Computed values

| formula | symmetry | system | method | density of states within about 0.4 eV of the Fermi level [states/eV per atom] |
|---|---|---|---|---|
| tetragonal Hf₂Sb | I4/mmm, #139 | Cd_Sb center, site fraction 1/16 | PBEsol | 0.723 |
| monoclinic Hf₅SnSb₂ | C2/c, #15 | In_Sn center, site fraction 1/4 | HSE06 | 0.516 |
| orthorhombic CaYZn₁₀ | Pmmm, #47 | - | PBEsol | 0.323 |
| La3YPt8 | Cm | Ag substituting for Pt (site 1 of 4), 1 in 24 | PBEsol | 0.497 |
| tetragonal Zr₂Sn | I4/mcm, #140 | v_Sn⁰ center, supercell of 24 atoms | r²SCAN | 0.639 |
| monoclinic Ca₃PdZn₈ | C2/m, #12 | Cd_Ca center (16-fold site), site fraction 1/9 | rev-vdW-DF2 | 0.392 |
| tetragonal Co₂ZrSi₂ | I4/mmm, #139 | Hf_Co center, site fraction 1/10 | HSEsol | 0.323 |
| tetragonal YScZn₆ | P4/mmm, #123 | Li_Zn center (next to 2 Sc, 2 Y and 10 Zn), site fraction 1/24 | HSE06 | 0.247 |